Calculated properties

LC-ωPBE predicts that a Si dangling bond (backed by two O and one Si) near the interface of SiO2 on Si(001) (model 2) (0.9 Å into the amorphous SiO2 from interface 1, total charge 0, reaction: Si• + NH3 → Si-NH2 + H) (remark: one path at one site in one model; the bonds that change differ from those named; the released atom ends up bonded, not free; not checked against measurements) has an apparent reaction barrier measured from the isolated neutral dangling bond and gaseous NH$_{3}$ of 0.82 eV.
RPBE gives a Ga dangling bond (backed by two As and one O) near the interface of Al2O3 on Ga-terminated GaAs(001) (0.5 Å into the GaAs from interface 2, the lower cation-terminated (001) face of GaAs against Al2O3, total charge 0, reaction: Ga• + NH3 → Ga-NH2 + H) (remark: one path at one site in one model; the released atom ends up bonded, not free; not checked against measurements) an apparent reaction barrier measured from the isolated neutral dangling bond and gaseous NH$_{3}$ of 2.07 eV and a ΔE$_{FS}$ vs. DB⁰ + NH$_{3}$(g) of 1.79 eV.
HISS predicts that a Si dangling bond (backed by three Si, a centre of the Pb family) near the interface of Si$_{2}$N$_{2}$O on (001)-oriented Si (0.8 Å into the Si from interface 1, total charge 0, reaction: Si• + NH3 → Si-NH2 + H) (remark: one path at one site in one model; the bonds that change differ from those named; the released atom ends up bonded, not free; not checked against measurements) has an apparent reaction barrier measured from the isolated neutral dangling bond and gaseous NH$_{3}$ of 1.74 eV.
RPBE predicts that silicon dangling bond backed by one germanium, one oxygen and one silicon atom near the interface of HfO$_{2}$/SiO$_{2}$ on Si$_{0.75}$Ge$_{0.25}$(001) strained to the silicon lattice (0.6 Å into the Si0.75Ge0.25 from interface 1, the upper (001) face of Si0.75Ge0.25 against SiO2, total charge 0, reaction: Si• + NH3 → Si-NH2 + H) (remark: one path at one site in one model; the bonds that change differ from those named; the released atom ends up bonded, not free; not checked against measurements) has an apparent reaction barrier measured from the isolated neutral dangling bond and gaseous NH$_{3}$ of 1.04 eV.
LC-ωPBE gives a C dangling bond on a top-layer C_Si antisite back-bonded to three C atoms near the polar-face SiO$_{2}$/4H-SiC interface (model 4) (0.9 Å into the 4H-SiC from interface 1, the Si face, (0001), of 4H-SiC against SiO2, total charge 0, reaction: among the atoms of C• + NH3, a step that breaks Si-N and forms C-N) (remark: one path at one site in one model; a more direct path may be much lower; not checked against measurements) an apparent reaction barrier measured from the isolated neutral dangling bond and gaseous NH$_{3}$ of 1.60 eV.
LC-ωPBE predicts that a Si dangling bond (backed by two Si and one Ge, a centre of the Pb family) near the interface of SiO$_{2}$/Si$_{0.75}$Ge$_{0.25}$(001) interface with the Si$_{0.75}$Ge$_{0.25}$ strained to Si (0.9 Å into the Si0.75Ge0.25 from interface 1, total charge 0, reaction: Si• + NH3 → Si-NH2 + H) (remark: one path at one site in one model; the bonds that change differ from those named; the released atom ends up bonded, not free; may include a change elsewhere in the stack; not checked against measurements) has an apparent reaction barrier measured from the isolated neutral dangling bond and gaseous NH$_{3}$ of 0.96 eV.